Task: estimate the RPBE//r2SCAN+rVV10 result for the reaction La(NMe2)2* + F* + Ga(NMe2)3(g) → La(NMe2)3* + GaF(NMe2)2(g) at a top La atom (originally bonded to 9 F) on LaF3(0001) (1.33 nm² cell) (remark: not checked against measurements; a state may be metastable).
Answer: ΔE_uptake of the ligand 2.00 eV

Q: What does r2SCAN+rVV10 give for the reaction Al* + F* + SiBr4(g) → AlBr* + SiFBr3(g) at a top Al atom (originally bonded to 3 O and 3 F) on fluorinated α-Al2O3 (0001) surface with an F coverage of 15.3 nm⁻² (1.37 nm² cell) (remark: not checked against measurements)?
A: The ΔE_uptake of the ligand is 0.89 eV.

Q: What does HSE06-D3(BJ)//r2SCAN+rVV10 give for the reaction Y(CH3)2* + F* + CH4(g) → Y(CH3)3* + HF(g) at a top Y atom (originally bonded to 3 O and 3 F) on fluorinated (111) surface of cubic bixbyite Y2O3, 3.1 F atoms/nm² (1.94 nm² cell) (remark: not checked against measurements; a state may be metastable)?
A: The ΔE_uptake of the ligand is 2.94 eV.

Q: What does r2SCAN+rVV10 give for the reaction Ga(CH3)2* + F* + Al(CH3)3(g) → Ga(CH3)3* + AlF(CH3)2(g) at a top Ga atom (originally bonded to 3 F and 2 O) on fluorinated β-Ga2O3(010) with 11.6 F/nm² (1.37 nm² cell) (remark: not checked against measurements; a state may be metastable; the surface is metastable, as it has a lower form)?
A: The ΔE_uptake of the ligand is -0.16 eV.

Task: estimate the RPBE//r2SCAN+rVV10 result for the reaction Hf* + F* + CH4(g) → Hf(CH3)* + HF(g) at a top Hf atom (originally bonded to 6 F) on (100) surface of HfF4 (1.52 nm² cell) (remark: not checked against measurements).
Answer: ΔE_uptake of the ligand 2.38 eV

Task: estimate the rev-vdW-DF2//r2SCAN+rVV10 result for the reaction Zr(CH3)2* + F* + CH4(g) → Zr(CH3)3* + HF(g) at a top Zr atom (originally bonded to 6 F) on ZrF4 (β polymorph), (100) surface (1.54 nm² cell) (remark: not checked against measurements).
Answer: ΔE_uptake of the ligand 3.04 eV

Task: estimate the ωB97M-V//r2SCAN+rVV10 result for the reaction Zn(OiPr)* + F* + iPrOH(g) → Zn(OiPr)2* + HF(g) at a top Zn atom (originally bonded to 4 F and 1 O) on fluorine-passivated wurtzite ZnO(10-10) with 11.9 fluorine atoms per nm² (1.34 nm² cell) (remark: not checked against measurements; the surface is metastable, as it has a lower form).
Answer: ΔE_uptake of the ligand -0.04 eV

Task: estimate the ωB97M-V//r2SCAN+rVV10 result for the reaction In* + F* + CH4(g) → In(CH3)* + HF(g) at a top In atom (originally bonded to 3 O and 3 F) on fluorinated (111) surface of cubic bixbyite In2O3, 3.4 F atoms/nm² (1.78 nm² cell) (remark: not checked against measurements; a state may be metastable).
Answer: ΔE_uptake of the ligand 1.98 eV